the reaction CH3CH(CH3)OH* → CH3C(CH3)OH* + H* on Ru(0001) precovered with 2.9 tmm per nm², 1.02 nm² cell, tmm: trimethylenemethane; rev-vdW-DF2 (remark: this method missed its lab check on clean surfaces' barriers); barrier height from the adsorbed reactant to the transition state 1.38 eV; saddle-point energy with respect to the gaseous reactant 1.04 eV
AlN(10-10), with one OH on each top Al and one H on each top N, Cl atom (bonded to Si; accepting an H bond from N; one of 2 alike) of intact adsorbed SiH2Cl2, coverage 1.08 per nm²; r²SCAN ΔSCF on r²SCAN+rVV10 geometries (remark: not checked against measurements; the surface is metastable, as it has a lower form); ΔBE(Cl 2p3/2) vs. Cl bonded to Si in SiH2Cl2(g) -3.30 eV; ΔBE_initial(Cl 2p3/2) vs. Cl bonded to Si in SiH2Cl2(g) -1.91 eV; core-hole screening part of the Cl 2p3/2 CLS relative to Cl bonded to Si in an isolated SiH2Cl2 molecule -1.39 eV
amorphous In-Ga oxide (In:Ga = 1:5), O atom (bonded to 1 In and 2 Ga; 3.14 Å from the defect) at an O vacancy with two H 4.0 and 5.8 Å away (charge +2; as one H on metal and a hydroxyl; the missing O was bonded to 3 Ga; the metals nearest to the vacant site are Ga at 2.1 Å, Ga at 2.2 Å, Ga at 2.6 Å, Ga at 2.8 Å and Ga at 3.0 Å); HSE06 on r²SCAN geometries (remark: such values missed their lab check; a learned potential made the glass; includes a lasting rearrangement of the glass); ¹⁷O quadrupolar coupling constant C_Q 5.86 MHz
pre-reactive complex in the gas-phase reaction of InCl3 with CH3C(O)OH forming In(CH3C(O)O)Cl2 and HCl, singlet; r²SCAN-D4//ωB97X-D3(BJ) (remark: not checked against measurements); enthalpy relative to the separated reactants at 298 K -111.9 kJ/mol
bare GaAs(110), reaction H2S → SH* + H* (dissociative adsorption), 1.35 nm² cell; r²SCAN+rVV10 (remark: not checked against measurements); ΔE_ads before reaction (negative if bound) -0.86 eV; reaction energy relative to the separated reactants -0.95 eV
GaP:S (F-43m, N_S = 7.7×10²⁰ cm⁻³, 3.12% of P sites), periodic array of neutral dopants, at the undoped r2SCAN lattice, no spin-orbit coupling; LAK on r²SCAN geometries (remark: the same calculation in HSE06 missed its lab check); optical effective mass of the undoped host in the rigid-band approximation at the same electron concentration 0.443 m0; unscreened plasmon energy of the undoped host at matched electron density in the rigid-band approximation (RBA) 1.55 eV
amorphous InGaZnO4 with a low mass density of 5.24 g cm⁻³, O atom (bonded to 3 In; 3.52 Å from the defect) at an O vacancy with one H 4.2 Å away (charge -1; as H on metal; the missing O was bonded to 2 In and 1 Zn; the metals nearest to the vacant site are In at 1.6 Å, In at 1.8 Å, Zn at 2.2 Å, Zn at 2.6 Å and In at 3.4 Å); DFT-r2SCAN (remark: not checked against measurements; a learned potential made the glass; metals trap two of the electrons, and in HSE06 such forms are almost never as stable as charge +1; without the cell's charged background, about 0.2 eV higher per unit of positive charge; with the core hole its sign may differ); initial-state O 1s core-level binding energy shift relative to the O average in the defect-free film -0.12 eV; initial-state O 1s core-level binding energy shift relative to the same atom in the defect-free structure 0.20 eV
a bilayer of HfSSe (S-Hf-Se from the bottom) on HfSe2 in AbC AcB stacking, sites lettered from the bottom, anions in capitals, strained to a common lattice; optB86b-vdW (remark: not checked against measurements; sensitive to the choice of valence shells); interlayer spacing d (between the facing atomic planes) 3.076 Å
Rh_i in amorphous Al3O3N, charge +3, Fermi level at mid-gap, mean over cells' lowest sites; DFT-r2SCAN (remark: not checked against measurements; a learned potential made the glass; the glass settled further in some cells); solution energy relative to bulk Rh 5.46 eV; incorporation energy relative to an isolated Rh atom 0.06 eV
reaction 5 MoH2Cp2(g) + 9 SiH2Cl2(g) → Mo5Si3(s) + 10 CpH(g) + 6 SiHCl3(g) + 6 H2(g); CCSD(T) with measured sublimation enthalpies and rev-vdW-DF2's formation energy of the solid; enthalpy of reaction at 298 K -4.41 eV
the reaction CH3OH* → CH3O* + H* on Ir(211) precovered with 1.8 CH2CHCH2 per nm², 1.09 nm² cell; harmonic transition-state theory on rev-vdW-DF2 (remark: this method missed its lab check on clean surfaces' barriers); log10(kf/s⁻¹) at 200 °C 9.8; log10(kf/s⁻¹) at 300 °C 10.3; log10(kf/s⁻¹) at 400 °C 10.7; log10 of the site-normalized backward rate constant in s⁻¹ at unit coverages, 300 °C 3.0
non-crystalline In-Zn oxide of metal composition In:Zn = 1:5, O atom (of a hydroxyl; neighbours Zn at 1.99 Å (which has 4 O), Zn at 2.00 Å (4 O), Zn at 2.08 Å (4 O); H at 0.977 Å; 0.98 Å from the defect) at interstitial H (charge +1; as a hydroxyl; nearest metals Zn at 2.5 Å, Zn at 2.5 Å, Zn at 2.5 Å, Zn at 2.6 Å and Zn at 2.7 Å); r²SCAN with a full core hole (remark: such values missed their lab check; a learned potential made the glass); O K-edge absorption onset shift relative to the same atom without the defect 2.21 eV; O K-edge XANES centroid shift (same atom, with defect minus without) 1.00 eV
IrO2 [P42/mnm], rutile-type structure, in tension along [110], other stresses relaxed; DFT-r2SCAN (remark: past the first instability in r2SCAN); transverse strain ε_[001] under an applied tensile strain of 15% -3.4 %; transverse strain ε_[001] under an applied tensile strain of 16.3% -3.5 %; transverse strain ε_[001] under an applied tensile strain of 17.5% -3.6 %; transverse strain ε_[001] under an applied tensile strain of 18.8% -3.7 %; transverse strain ε_[001] under an applied tensile strain of 20% -3.6 %
amorphous In-Ga-Zn oxide (In:Ga:Zn = 1:3:6), nearest metal to an H on metal at an O vacancy holding one H (charge +1); HSE06 ΔSCF on r²SCAN geometries (remark: not checked against measurements; a learned potential made the glass; some sites include a lasting rearrangement of the glass); dispersion (1 s.d.) of gallium 2p core-level shifts among the 13 such sites occupied by gallium 0.26 eV; dispersion (1 s.d.) of zinc 2p core-level shifts among the 9 such sites occupied by zinc 0.20 eV
NbC [Fm-3m, no. 225], N hopping between interstitial positions, under 1 bar of N2, as if the solution stayed dilute and no compound formed; r²SCAN + harmonic transition-state theory (remark: not checked against measurements; the defect's cell may have distorted, which slightly raises its energy; the barrier differs much at the rougher settings that chose the path); log₁₀[Φ/(atoms m⁻¹ s⁻¹)] at 100 °C -45.4; log₁₀[Φ/(atoms m⁻¹ s⁻¹)] at 400 °C -17.1; log₁₀[Φ/(atoms m⁻¹ s⁻¹)] at 800 °C -3.9
amorphous HfO2 with a surface fluorine density of 6.7 nm⁻², surface Hf atom (bonded to 4 O and 2 F, and to Cl of the adsorbate; 3.2 Å below the adsorbate-free surface's top heavy atom) beside intact adsorbed HfCl4, coverage 0.84 per nm²; r²SCAN ΔSCF on r²SCAN+rVV10 geometries (remark: its lab check passed, but had no case like this; one small patch, and a learned potential made the glass; the surface is metastable, as it has a lower form; its calibration, in a metal, may not carry over; a bond of the surface opens; less sure for a transition metal in a compound); Hf 4f7/2 core ionization energy (relative to the vacuum level of the surface with no adsorbate, calibrated using one experimental peak) 22.70 eV
amorphous In-Ga-Zn oxide (In:Ga:Zn = 1:1:2), Ga atom (bonded to 4 O; 3.81 Å from the defect) at an O vacancy holding one H (charge +1; as H on metal; the missing O was bonded to 1 Ga and 3 Zn; nearest metals Zn at 1.8 Å, Zn at 1.8 Å, Zn at 2.2 Å, Ga at 2.7 Å and Zn at 3.3 Å); DFT-r2SCAN (remark: such values missed their lab check; a learned potential made the glass; the sign means little, as η is near 1); ⁷¹Ga quadrupole coupling constant (C_Q) -18.7 MHz; η (EFG) 0.90
first transition state in the aqueous cleavage of the Hf-O bond of Hf(OH)3-OAl(OH)2(H2O) (a cluster model of doped or mixed HfO2) by HF with H3O⁺, 3 further explicit waters, etchant at 1 mol/L, its parts already together, a path on which the metal first binds the new group; at this point: Hf-F forms; ωB97M-V/SMD//B3LYP-D4; Wiberg bond order between the central Hf and the leaving O 0.45
Ir_i in amorphous Ta50Si20N30, relaxed from the largest voids, mean over sites; PBEsol on r²SCAN geometries (remark: not checked against measurements; a learned potential made the glass; the glass settled further at some sites); solution energy relative to bulk Ir -0.41 eV
surface reaction Si3H8_ad → SiH3SiHSiH3_ad + H_ad on Si-terminated MoSi2(112) (tetragonal phase) in the presence of 8.1 coadsorbed Cl per nm², 1.24 nm² cell; rev-vdW-DF2 (remark: the layer has a lower arrangement that the search missed; the surface itself rearranges; the layer rearranges into a higher form than its reference, and a lower one may exist; may include a further rebuilding of the surface); dTS(Si-H), breaking bond 1.96 Å; ν_imag of the transition state (magnitude, slab frozen) 889 cm⁻¹; Bader charge on the adsorbate in the transition state (net) -0.06 e; zero-point vibrational energy correction to the forward reaction barrier -0.09 eV
pristine C54 TiSi2(001), O atom (bonded to 2 Si and Ti of the surface) of reacted SO2 (split into 2 × O (on Si and Ti) and S (on Si and Ti)), coverage 0.64 per nm²; r²SCAN+rVV10 (remark: the thin slab distorts; the surface is metastable, as it has a lower form; other products may be lower); shortest O–Si bond length to the surface 1.78 Å; longest adsorbate–surface O–Si bond 1.79 Å; oxygen–titanium bond distance to the surface 2.16 Å; height relative to the topmost heavy atom of the surface before adsorption 0.8 Å
bixbyite In2O3, vacancy–Zr defect pair (V_In–Zr_In), charge -1, spin 1/2, on the In site with 6 O at a mean 2.18 Å and the In site with 6 O at a mean 2.19 Å, about C1 symmetry, nucleus: In with 6 O at 2.14 to 2.20 Å, 4.51 Å from the atom with the most spin; DFT-HSE06 (remark: this charge is never the stable one; the isotropic part lacks core polarization); smallest-magnitude principal value of the ¹¹⁵In hyperfine tensor -19.5 MHz; A(¹¹⁵In) principal value (second largest in magnitude) -22.7 MHz; ¹¹⁵In HFC tensor principal value of greatest magnitude -22.9 MHz
MFM capacitor at V = 0 (film: Pca21 Hf0.5Zr0.5O2 (001), both electrodes: V (110)), 8 cation planes thick, ordered alloy, bcc V strained to fit the film, abrupt single-domain model, polarization counted from cubic fluorite; PBEsol on r²SCAN+rVV10 geometries (remark: the same calculation in r2SCAN+rVV10 missed its lab check; includes any change in the interface's bonding); electron barrier with polarization pointing away from the electrode minus that with it pointing toward the electrode 0.36 eV
non-crystalline Ga-Zn oxide of metal composition Ga:Zn = 1:2, Zn atom (bonded to 4 O; to 3 O without the defect; 3.69 Å from the defect) at an O vacancy (charge +2; the missing O was bonded to 3 Zn; nearest metals Zn at 2.1 Å, Zn at 2.7 Å, Zn at 2.7 Å, Ga at 3.2 Å and Zn at 3.3 Å); HSE06 on r²SCAN geometries (remark: such values missed their lab check; a learned potential made the glass; includes a lasting rearrangement of the glass); ⁶⁷Zn quadrupolar coupling constant C_Q 27.4 MHz
Ga2O3 in the amorphous state, Ga atom (with a share of the trapped electrons; neighbours O at 1.93, 1.99, 2.00 and 2.01 Å; nearest metal Ga at 2.54 Å; 2.54 Å from the defect) at interstitial H (charge -1; as a hydroxyl; nearest metals Ga at 2.4 Å, Ga at 2.5 Å, Ga at 2.7 Å, Ga at 2.7 Å and Ga at 2.8 Å); HSE06 ΔSCF on r²SCAN geometries (remark: not checked against measurements; a learned potential made the glass; metals trap two of the electrons; without the cell's charged background, about 0.2 eV higher per unit of positive charge); Ga 2p XPS binding energy shift vs. the mean over Ga atoms in the defect-free film -0.54 eV
anatase TiO2 with 1 Lu for Ti and 1 F for O in 16 formula units, lowest arrangement found, stress-free; DFT-PBEsol (remark: the same calculation in r2SCAN+rVV10 missed its lab check; the rutile cell can't hold a distortion that may lower it; these methods wrongly put other TiO2 phases below rutile); E_rel (rutile reference) -55.9 meV per formula unit
RuAl(110) slab with Al/Ru termination and a CH3 adsorbate layer, 1.01 nm² cell; rev-vdW-DF2; work function at a coverage of 10.9 per nm² 4.50 eV; average Bader charge per adsorbate at a coverage of 10.9 nm⁻² -0.35 e; work function at a coverage of 11.8 per nm² 4.10 eV; average Bader charge per adsorbate at a coverage of 11.8 nm⁻² -0.37 e
two-layer GeI2 with antiparallel alignment and atomic planes ordered AbC AcB from bottom to top, sites lettered from the bottom, anions in capitals; rev-vdW-DF2 (remark: not checked against measurements); computed electronic band gap 2.04 eV
As_Ga in free-standing monolayer GaS; r²SCAN+rVV10; stable charge state at midgap Fermi level 0.00 e
amorphous mixed oxide of indium, gallium and zinc in the atomic proportions 3:2:1, O atom (bonded to 2 In and 1 Ga; 2.73 Å from the defect) at an O vacancy holding two H (charge 0; as two H on metals; the missing O was bonded to 2 In and 2 Ga; nearest metals Ga at 1.6 Å, Ga at 1.9 Å, In at 2.9 Å, In at 3.4 Å and In at 3.5 Å); HSE06 on r²SCAN geometries (remark: such values missed their lab check; a learned potential made the glass; includes a lasting rearrangement of the glass); ¹⁷O quadrupolar coupling constant C_Q 6.51 MHz
NiAl3 [Pnma, no. 62], cementite-type structure, axes c < a < b, in tension along [010], other stresses relaxed; DFT-r2SCAN; bond length d of the most stretched Al–Al pair at a tensile strain of 0% 2.824 Å; bond length d of the most stretched Al–Al pair at a tensile strain of 1% 2.861 Å; bond length d of the most stretched Al–Al pair at a tensile strain of 2.5% 2.921 Å; bond length d of the most stretched Al–Al pair at a tensile strain of 5% 3.029 Å; bond length d of the most stretched Al–Al pair at a tensile strain of 7.5% 3.171 Å; bond length d of the most stretched Al–Al pair at a tensile strain of 10% 3.319 Å
MoO2 adsorbed on Mo(110) precovered with 7.1 C per nm², 1.12 nm² cell; rev-vdW-DF2 (remark: the surface itself rearranges; the layer has a lower arrangement that the search missed; the search may have missed a lower arrangement of the layer; may include a further rebuilding of the surface); adsorption-induced work function change 0.12 eV